{"formula": "calcium-ferrite-type CaCr₂O₄", "xc": "r2SCAN+U", "electron band mass [mₑ]": 9.70}
{"formula": "Ba₆Lu₂W₃O₁₈", "sg": "R3̄m", "xc": "r2SCAN", "electron band mass [mₑ]": 1.90}
{"formula": "LiTa3Rh4Sb4", "sg": "I-42m", "xc": "r2SCAN", "electron band mass [mₑ]": 0.50}
{"formula": "Y₃In₅S₁₂", "sg": "P2₁/m", "xc": "r2SCAN", "electron band mass [mₑ]": 0.90}
{"formula": "KNpN2", "sg": "C2/m", "xc": "r2SCAN", "electron band mass [mₑ]": 5.00}
{"formula": "B-type Lu₂O₃", "xc": "r2SCAN", "electron band mass [mₑ]": 0.99}
{"formula": "CdAlBr₄", "sg": "P1̄", "xc": "r2SCAN+rVV10", "electron band mass [mₑ]": 0.66}
{"formula": "SeF", "sg": "P1", "xc": "r2SCAN+rVV10", "electron band mass [mₑ]": 0.48}
{"formula": "TiP₄O₁₂", "sg": "Pbcn", "xc": "r2SCAN", "electron band mass [mₑ]": 18.00}
{"formula": "RbCoRhSe₃", "sg": "P2₁/m", "xc": "r2SCAN", "electron band mass [mₑ]": 3.20}
{"formula": "double perovskite Lu₂NiMnO₆", "xc": "r2SCAN+U", "electron band mass [mₑ]": 2.70}
{"formula": "KYGeSe₃", "sg": "P2₁/m", "xc": "r2SCAN+rVV10", "electron band mass [mₑ]": 0.40}
{"formula": "Cs₃BaMg₂H₉", "sg": "P3̄m1", "xc": "r2SCAN", "electron band mass [mₑ]": 0.54}
{"formula": "Rb₂PtAs₂", "sg": "Cmcm", "xc": "r2SCAN+rVV10", "electron band mass [mₑ]": 0.63}
{"formula": "(C₄H₁₀N₂)(C₆H₆O₂)", "sg": "P1̄", "xc": "r2SCAN+rVV10", "electron band mass [mₑ]": 2.80}
{"formula": "Fe3P6O20", "sg": "C2221", "xc": "r2SCAN+U", "electron band mass [mₑ]": 21.00}
{"formula": "Sr₃Co₂IrO₉", "sg": "C2", "xc": "r2SCAN+U", "electron band mass [mₑ]": 1.50}
{"formula": "Ba₃Sc₂AmO₉", "sg": "P3̄m1", "xc": "r2SCAN", "electron band mass [mₑ]": 8.80}
{"formula": "Rb₃NaCo₂Cl₈", "sg": "P3̄m1", "xc": "r2SCAN+U+rVV10", "electron band mass [mₑ]": 24.00}
{"formula": "Cs₂SrCaI₆", "sg": "Fm3̄m", "xc": "r2SCAN+rVV10", "electron band mass [mₑ]": 0.58}
{"formula": "CsCdRhBr6", "sg": "P312", "xc": "r2SCAN+rVV10", "electron band mass [mₑ]": 6.00}
{"formula": "Li₄MnFe₃O₈", "sg": "C2/m", "xc": "r2SCAN+U", "electron band mass [mₑ]": 3.20}
{"formula": "Ba₄CaS₅", "sg": "R3̄m", "xc": "r2SCAN+rVV10", "electron band mass [mₑ]": 0.46}
{"formula": "C12H24INaO6", "sg": "R-3", "xc": "r2SCAN+rVV10", "electron band mass [mₑ]": 1.10}